First-principles data

When In2AlN2As in No. 156 is calculated with PET-OMat-S (machine-learned potential), the average volume per atom is 18.0 Å³/atom.
When HgPb3S4 in P-43m is calculated with MS1 (remark: doubtful: the cell and its end members may not have kept one structure), the excess enthalpy over a mechanical mixture of F-43m HgS and F-43m PbS is 27.13 meV atom⁻¹.